| compound | symmetry | case | method | remark | result |
|---|---|---|---|---|---|
| an extra Ni atom in amorphous HfAl2O5 | - | Fermi level at mid-gap | r2SCAN+rVV10 on r2SCAN geometries | not checked against measurements; a learned potential made the glass | charge state with the lowest formation energy 2 e |
| single interstitial W atom in a-SiO₂ | - | E_F halfway between the valence and conduction band edges | HSE06 on r2SCAN geometries | not checked against measurements; a learned potential made the glass; no lower charge was tried | charge state with the lowest formation energy 1 e |
| Si | Fd3̄m | interstitial Ta in the core of the full 60° dislocation, Burgers vector 1/2⟨110⟩, line along ⟨110⟩, glide plane (111), core structure: glide set, with a 5/7 ring and its core atoms paired along the line, one defect per 15.4 Å of line | HSE06 on r2SCAN geometries | not checked against measurements | most stable charge state at the dislocation core with the Fermi level at mid-gap 1 e; thermodynamically stable defect charge state in bulk, midgap Fermi level 0.00 e; Fermi level above the bulk VBM at which the defect in the bulk changes between charge states +2 and +1 0.38 eV; Fermi level above the bulk VBM at which the defect in the bulk changes between charge states +1 and 0 0.55 eV; Fermi level above the bulk VBM at which the defect in the bulk changes between charge states 0 and -1 0.98 eV |
| additional tin atom in an a-C:H matrix with 36 atomic percent hydrogen | - | E_F halfway between the valence and conduction band edges | HSE06 on r2SCAN geometries | not checked against measurements; the glass is a bond-switching model; no lower charge was tried | charge state with the lowest formation energy 0.00 e |
| SiC | P6₃mc | Ta dopant on the Si sublattice at the C core of the 90° Shockley partial on the basal plane, 4H polytype, Burgers vector 1/3⟨1-100⟩, line along ⟨11-20⟩, glide plane (0001), core structure: glide set, with the single-period reconstruction, one defect per 12.3 Å of line | HSE06 on r2SCAN geometries | not checked against measurements | most stable charge state at the dislocation core with the Fermi level at mid-gap 0.00 e; thermodynamically stable defect charge state in bulk, midgap Fermi level 1 e; Fermi level above the bulk VBM at which the defect at the core changes between charge states +1 and 0 1.56 eV; Fermi level above the bulk VBM at which the defect at the core changes between charge states 0 and -1 1.72 eV; Fermi level above the bulk VBM at which the defect in the bulk changes between charge states +1 and 0 2.51 eV; Fermi level above the bulk VBM at which the defect in the bulk changes between charge states 0 and -1 3.13 eV |
| extra Tl atom in amorphous fluorosilicate glass (SiOF) with 7% F | - | E_F halfway between the valence and conduction band edges | HSE06 on r2SCAN geometries | not checked against measurements; the glass is a bond-switching model | charge state with the lowest formation energy 1 e |
| single interstitial Fe atom in a-Al₂O₃ | - | E_F halfway between the valence and conduction band edges | r²SCAN | not checked against measurements; a learned potential made the glass | charge state with the lowest formation energy 2 e |
| AlSb | F4̄3m | Au_Al at the Sb core of the 30° Shockley partial dislocation, Burgers vector 1/6⟨112⟩, line along ⟨110⟩, glide plane (111), core structure: glide set, with its core atoms paired along the line, one defect per 17.5 Å of line | HSE06 on r2SCAN geometries | not checked against measurements | most stable charge state at the dislocation core with the Fermi level at mid-gap -1 e; thermodynamically stable defect charge state in bulk, midgap Fermi level -2 e; Fermi level above the bulk VBM at which the defect in the bulk changes between charge states +1 and 0 0.07 eV; Fermi level above the bulk VBM at which the defect in the bulk changes between charge states 0 and -1 0.40 eV; Fermi level above the bulk VBM at which the defect in the bulk changes between charge states -1 and -2 0.74 eV |
| GaAs | F4̄3m | interstitial nickel at the 90° Shockley partial with an gallium core, Burgers vector 1/6⟨112⟩, line along ⟨110⟩, glide plane (111), core structure: glide set, with the double-period reconstruction, one defect per 16.0 Å of line | HSE06 on r2SCAN geometries | not checked against measurements | most stable charge state at the dislocation core with the Fermi level at mid-gap 1 e; thermodynamically stable defect charge state in bulk, midgap Fermi level 0.00 e; Fermi level above the bulk VBM at which the defect in the bulk changes between charge states +1 and 0 0.60 eV |
| single interstitial Ti atom in a-AlN | - | E_F halfway between the valence and conduction band edges | DD-PBE0 on r2SCAN geometries | not checked against measurements; a learned potential made the glass; an electronic state is unsure | charge state with the lowest formation energy 1 e |
| AlAs | F4̄3m | Si_Al at the As core of the 30° Shockley partial dislocation, Burgers vector 1/6⟨112⟩, line along ⟨110⟩, glide plane (111), core structure: glide set, with its core atoms paired along the line, one defect per 16.1 Å of line | HSE06 on r2SCAN geometries | not checked against measurements | most stable charge state at the dislocation core with the Fermi level at mid-gap 1 e; thermodynamically stable defect charge state in bulk, midgap Fermi level 1 e |
| single interstitial Ir atom in a-Zn₂SiO₄ | - | E_F halfway between the valence and conduction band edges | PBEsol on r2SCAN geometries | not checked against measurements; a learned potential made the glass | charge state with the lowest formation energy 1 e |
| an extra Ag atom in amorphous LaAlO3 | - | Fermi level at mid-gap | r²SCAN | not checked against measurements; a learned potential made the glass | charge state with the lowest formation energy 1 e |
| interstitial Au in organosilicate glass (SiCOH) with CH₂ making up a quarter of the inter-silicon bridges | - | E_F halfway between the valence and conduction band edges | r2SCAN+rVV10 on r2SCAN geometries | not checked against measurements; the glass is a bond-switching model; no lower charge was tried | charge state with the lowest formation energy -1 e |
| AlN | P6₃mc | O substituting for N at an a-type threading edge dislocation (TED), Burgers vector 1/3⟨11-20⟩, line along [0001], glide plane (1-100), core structure: 4 ring, one defect per 10.0 Å of line | HSE06 on r2SCAN geometries | not checked against measurements | most stable charge state at the dislocation core with the Fermi level at mid-gap 1 e; thermodynamically stable defect charge state in bulk, midgap Fermi level 1 e; Fermi level above the bulk VBM at which the defect at the core changes between charge states +1 and 0 3.17 eV; Fermi level above the bulk VBM at which the defect at the core changes between charge states 0 and -2 3.63 eV; Fermi level above the bulk VBM at which the defect in the bulk changes between charge states +1 and -1 5.13 eV |
| extra Y atom in amorphous fluorosilicate glass (SiOF) with 7% F | - | E_F halfway between the valence and conduction band edges | r2SCAN+rVV10 on r2SCAN geometries | not checked against measurements; the glass is a bond-switching model | charge state with the lowest formation energy 1 e |